With GGA-PBE, we obtain for Cs4Pb9 (space group I4mm) an average volume per atom of 49.7 Å³ per atom.

Calculations on Ba2IrO6Sc (space group Fm-3m) with r²SCAN yield a negative of the reaction energy for CO2 uptake of 1.41 eV per molecule and a gravimetric CO2 uptake in the first step of 9.1 %.

With GGA-PBE, we obtain for MnCo2Ge2 (space group I4/mmm) an average volume per atom of 14.4 Å³ per atom.

Calculations on 2H-CuO2Sc (space group P63/mmc) with GGA-PBE yield a formation energy per atom of -2.37 eV per atom.

Calculations on FeGeIr (space group F-43m) with r²SCAN yield a magnetic moment per atom of 1.00 μ_B/atom.

Calculations on Al2IrLi (space group Fm-3m) with r²SCAN yield a D_calc of 7.78 g/cm^3, an atomization energy per atom of 4.75 eV per atom and a total density of states (TDOS) at EF of 0.37 per eV per atom.

Calculations on Ba2Co2O5 (space group Pba2) with r²SCAN+U yield a formation energy per atom of -2.02 eV per atom.

Calculations on AuBaO2Rb (space group Cmcm) with r²SCAN yield a K0 of 53 GPa.